Compound & Symmetry & Method & Formation energy per atom [eV atom⁻¹] & experimental value \\
\hline
Ho2NiIn & #63 & DFT (r2SCAN) & -0.50 & - \\
calcium metaborate & #14 & DFT (r2SCAN) & -2.91 & CaB2O4 (Pbcn): formation enthalpy -2031 kJ/mol (298 K) \\
Ba3Ta2O7 & #139 & DFT (r2SCAN) & -3.10 & - \\
Bi13O20 & #197 & DFT (r2SCAN) & -1.25 & - \\
Hg4Se3S & P-4m2 & DFT (r2SCAN) & -0.24 & - \\
LuNi2Si3 & I4/mmm & DFT (r2SCAN) & -0.70 & - \\
Pd2AuHg & #225 & DFT (r2SCAN) & -0.20 & - \\
HfBeTl & #63 & r2SCAN+rVV10 & -0.05 & - \\
beta-zinc molybdenum oxide & - & r2SCANh & -1.97 & ZnMoO4 (P-1): formation enthalpy -1139.7 kJ/mol \\
CuZr32Te31 & #8 & DFT (r2SCAN) & -0.96 & - \\
Ho2Rh3Ga & #166 & DFT (r2SCAN) & -0.95 & - \\
CrGa2 & P4/mmm & DFT (r2SCAN) & -0.08 & - \\
Cr3Si-type Ti3Pt & - & r2SCAN+rVV10 & -0.69 & - \\
InOsO4 & #14 & DFT (r2SCAN) & -1.41 & - \\
stannite copper cadmium germanium sulfide & - & DFT (r2SCAN) & -0.52 & - \\
Ba2Sr5B4S13 & C2/c & r2SCAN+rVV10 & -1.72 & - \\
ScSn7O16 & #71 & r2SCANh & -1.96 & - \\
CdV2O4 & #88 & r2SCAN+U & -2.20 & - \\
diopside (calcium magnesium disilicate) & - & r2SCAN+rVV10 & -3.25 & formation enthalpy -3201.5 kJ/mol (diopside, 298.15 K) \\
Nb5Ga2Sb & #140 & DFT (r2SCAN) & -0.43 & - \\
ScInSn & #141 & DFT (r2SCAN) & -0.47 & - \\
NaMg31Ge16 & #217 & B3LYP & -0.40 & - \\
Bi2ZnO6 & #136 & DFT (r2SCAN) & -1.05 & - \\
HfMoSi & #189 & DFT (r2SCAN) & -0.66 & - \\